TaNbCo4 (F-43m), [001] axis strained uniaxially by -2.4% by PBE => density ρ 11.25 g cm⁻³, mean nearest-neighbour distance 2.481 angstrom, smallest first-neighbour distance of tantalum 2.735 angstrom, distance from Ta to its farthest first-shell neighbor 2.902 angstrom, mean strain normal to the load axis 0.797 %
B2NP (P3m1) by PBEsol => density ρ 3.181 g cm⁻³, mean nearest-neighbour distance 1.689 angstrom, a 2.876 angstrom, lattice constant c 4.853 angstrom, mean first-shell distance ⟨R⟩ for the B site 1.696 angstrom